Calculated properties

## amorphous phase of InGaZnO4 (270 K/ps quench), O atom (bonded to 1 In and 2 Ga at 1.84 to 2.21 Å), defect-free quenched configuration #3
r2SCAN with semicore states results
remark: such values missed their lab check; a learned potential made the glass
¹⁷O quadrupolar coupling constant C_Q: 6.72 MHz